DFT results

Q: What does HISS give for the W_i defect in ZB GaAs (net spin moment: 2 μB for charge +2, 1 μB for charge +1) (remark: such values missed their lab check)?
A: The vertical PL energy, conduction band electron captured by the defect at q = +2 is 0.87 eV, the vertical optical ionization energy, electron to the conduction band, initial charge state +1 is 1.25 eV, the vertical emission energy for radiative capture of a hole by the defect in charge state +1 is 0.47 eV and the vertical hole photoionization energy of the defect in charge state +2 is 0.84 eV.

Task: estimate the hybrid DFT (HSE06) result for the N_O defect in hexagonal La2O3 in P-3m1 (net spin moment: 1 μB for charge +2, 0 μB for charge +1) (remark: one charge is never the lowest (negative U); such energies were too low in their lab check).
Answer: vertical PL energy, conduction band electron captured by the defect at q = +2 1.93 eV and vertical optical ionization energy, electron to the conduction band, initial charge state +1 4.46 eV

Task: estimate the DD-r²SCAN result for P on O's site in β-Ga2O3 in C2/m (on the O site with 3 Ga neighbours at a mean 1.91 Å, net spin 1 μB at charge 0 and 0 μB at charge -1) (remark: one charge is never the lowest (negative U); such values missed their lab check).
Answer: vertical PL energy, conduction band electron captured by the defect at q = 0 0.77 eV and vertical optical ionization energy, electron to the conduction band, initial charge state -1 3.15 eV

Task: estimate the DFT (r2SCAN) result for the Si_Y defect in cubic Y2O3 (6-fold O-coordinated Y site, mean distance 2.28 Å, total magnetic moment 1 μB for q = 0 and 0 μB for q = -1, metastable configuration for q = 0) (remark: it has rearranged away from the named sites; one charge is never the lowest (negative U); such energies were too low in their lab check).
Answer: vertical PL energy, conduction band electron captured by the defect at q = 0 0.23 eV and vertical optical ionization energy, electron to the conduction band, initial charge state -1 2.99 eV

Q: What does DFT (r2SCAN) give for the B_C-V_C associate in 4H-SiC in P63mc (both on k sites of C, spin moment 1 μB in charge state 0 and 0 μB in charge state -1) (remark: such energies were too low in their lab check)?
A: The vertical PL energy, conduction band electron captured by the defect at q = 0 is 0.26 eV, the vertical optical ionization energy, electron to the conduction band, initial charge state -1 is 1.56 eV, the vertical emission energy for radiative capture of a hole by the defect in charge state -1 is 1.04 eV and the vertical hole photoionization energy of the defect in charge state 0 is 2.35 eV.

Task: estimate the hybrid DFT (HSE06) result for the Bi_Si-Pt_Si associate in diamond cubic Si (spin magnetic moments of 1 and 0 μB in charge states 0 and -1, respectively, metastable in charge state -1) (remark: the spin is unsure; such energies were too low in their lab check).
Answer: vertical PL energy, conduction band electron captured by the defect at q = 0 0.19 eV, vertical optical ionization energy, electron to the conduction band, initial charge state -1 0.34 eV, vertical emission energy for radiative capture of a hole by the defect in charge state -1 0.80 eV and vertical hole photoionization energy of the defect in charge state 0 0.95 eV

Q: What does DFT (r2SCAN) give for the H_i defect in cubic BAs (spin magnetic moments of 1 and 0 μB in charge states 0 and -1, respectively, metastable in charge state 0) (remark: such energies were too low in their lab check)?
A: The vertical PL energy, conduction band electron captured by the defect at q = 0 is 0.55 eV and the vertical hole photoionization energy of the defect in charge state 0 is 0.83 eV.

Task: estimate the DD-r²SCAN result for the Mg_Al defect in theta-Al2O3 (6-coordinate Al site, mean Al–O bond length 1.93 Å, spin-only moments 2 μB (charge +1) and 1 μB (charge 0)) (remark: such values missed their lab check).
Answer: vertical PL energy, conduction band electron captured by the defect at q = +1 5.64 eV and vertical hole photoionization energy of the defect in charge state +1 3.02 eV